Computed values

Ag1 Cu2 Na1 O4 (P-1) / Boltzmann equation in r²SCAN+U (remark: without scattering by spins) / r2SCAN+U anisotropy ratio (max/min) of the lattice thermal conductivity at 300 K: 3.1 / smallest principal value of the r2SCAN+U lattice thermal conductivity tensor at 300 K: 6.76 W m-1 K-1 / directionally averaged κL at 300 K (BTE, r2SCAN+U): 12.62 W m-1 K-1
Cd1 Np1 O4 (Cmmm), temperature: 300 / Boltzmann equation in r²SCAN+U / r2SCAN+U anisotropy ratio (max/min) of the lattice thermal conductivity at 300 K: 2.3 / mean fractional phonon linewidth ⟨Γ/ω⟩ at T = 300 K from r²SCAN+U: 2.4 % / κC/(κP + κC) at T = 300 K (r2SCAN+U phonon BTE): 3.00 %
Rh2O3(II)-type iron(III) oxide (Pbcn) / Boltzmann equation in r²SCAN+U (remark: without scattering by spins) / r2SCAN+U anisotropy ratio (max/min) of the lattice thermal conductivity at 300 K: 1.1 / smallest principal value of the r2SCAN+U lattice thermal conductivity tensor at 300 K: 8.40 W m-1 K-1 / directionally averaged κL at 300 K (BTE, r2SCAN+U): 8.73 W m-1 K-1; vs experimental value: Fe2O3 (R-3c): thermal conductivity 15 W/(m K) (298 K)